Computed values

crystal & symmetry & theory & remark & energy of mixing from In2Ga3P5 and Al2Ga3P5 in the Imm2 structure [meV/atom] \\
\hline
aluminum indium gallium phosphide (AlIn$_{3}$Ga$_{6}$P$_{10}$) & P1, No. 1 & optB88-vdW & doubtful: it includes the strain energy of another functional's geometry & 0.806 \\